Calculated properties

Crystal; Space group; System; Functional; Result
ordered VTa₀.₅Nb₀.₅O₄; Immm, No. 71; -; GGA-PBE; average volume per atom 11 A^3/atom
Hf4ZrN5; Immm; (010) surface, 6.8 Å film; GGA-PBEsol; E_vac − EF 2.3 eV
K₂MnTe₂ (potassium manganese telluride); C2/c, No. 15; -; DFT-LDA; largest local magnetic moment (spin contribution) 4.634 Bohr magnetons
Fe-Ni compound Fe₃Ni₂; R3̄m, No. 166; (101̄1) surface, 9.9-Å-thick slab; GGA-PBE; net spin moment 1.9 Bohr magnetons per atom